Computed values

| crystal | symmetry | theory | theoretical band gap [eV] |
|---|---|---|---|
| Ga₄AlP₃As₂ | No. 44 | HSE06 | 2.0 |
| SrWO₄ | No. 13 | HSE06 | 4.8 |